Compound  Space group  Case  Theory  Remark  Result
Ca₂BiGaO₆ (calcium bismuth gallium oxide)  P2₁/c  interstitial hydrogen atom (Hᵢ), in equilibrium with the host's decomposition products  r2SCAN with HSE06 band edges  further charges may be stable  formation energy E_f of the defect with charge +1 for a Fermi level at the top of the valence band -1.05 eV; formation energy E_f of the defect with charge -1 for a Fermi level at the top of the valence band 4.86 eV
CuGaTeS  Cc  gallium-on-copper antisite (Ga_Cu), at the allowed chemical potentials that minimize its formation energy  r2SCAN with HSE06 band edges  further charges may be stable  defect formation energy E^f for a mid-gap Fermi level 1.50 eV
tetragonal perovskite BaTiO₃  -  titanium-site copper (Cu_Ti)  r2SCAN with HSE06 band edges  further charges may be stable; By its imaginary polar vibration the perfect crystal would distort at 0 K, and these numbers are for the undistorted form  ZPL (e⁻ capture at q = -1) 2.14 eV; Franck–Condon shift for electron capture at charge -1 1.00 eV; average phonon energy for electron capture in charge state -1 65 meV; lower bound on the Huang–Rhys factor S for electron capture in charge state -1 15.4; classical electron capture barrier for charge state -1 0.33 eV; vertical emission energy for radiative electron capture by the -1 state 1.14 eV
SrAu₂O₄ (strontium gold oxide)  I4₁/a  (101) facet, a half layer of Au termination above Sr  DFT-r2SCAN  -  work function Φ 5.00 eV